Crystal	System	Theory	Remark	Reaction energy between isolated reactants and isolated products, surface annealed [eV]
amorphous HfO2 with 6.7 OH/nm²	reaction O-H* + SiH3Cl → O-SiH3* + HCl, simulation cell cross-section 1.19 nm²	optB88-vdW//r2SCAN+rVV10	not checked against measurements; one patch of a glass that a learned potential made	-0.33